TiAl (titanium aluminide) (#187) ((0001) plane strained biaxially by +3%, remaining dimensions unchanged) was studied in PBE, where its mean nearest-neighbour distance equals 2.885 Å, its d_min(Al–first shell) equals 2.885 Å and its first-shell Al bond distance (max.) equals 2.966 Å.
Within PBEsol, GeSiN2O (P21) (+1.5% biaxial strain in the (010) plane, other dimensions held) is found to have a mean nearest-neighbour distance of 1.705 Å, a d_min(Si–first shell) of 1.640 Å and a first-shell Si bond distance (max.) of 1.747 Å.
Within PBE, Cr3Ge (Pm-3n) (+2% biaxial strain in the (001) plane, other dimensions held) is found to have a mean nearest-neighbour distance of 2.382 Å, a d_min(Cr–first shell) of 2.292 Å and a first-shell Cr bond distance (max.) of 2.856 Å.
Within PBEsol, Ta2GaAl (Pmmm) (-2.25% biaxial strain in the (001) plane, other dimensions held) is found to have a mean nearest-neighbour distance of 2.746 Å, a d_min(Al–first shell) of 2.746 Å and a first-shell Al bond distance (max.) of 2.813 Å.